Ca1 Cu1 Zn1 (space group #62) (wavelength: 555, thickness: 10) was studied in PBEsol, for the best-conducting or the mean polarisation, where its energy of the lowest plasmon for the best-conducting or the mean polarisation equals 11.31 eV.